Simulation summary

HgMg3S2Te2 (P3m1), (11-20) surface, 10.8 Å film
functional: PET-OMat-S+D3(BJ) (machine-learned potential)
surface energy γ: 0.37 J m-2

monoclinic Zn₃S₂Se (Cc), (010) facet, t_film = 17.2 Å
functional: PBE+D3
remark: doubtful: it includes the strain energy of another functional's geometry
surface energy γ: 0.73 J m-2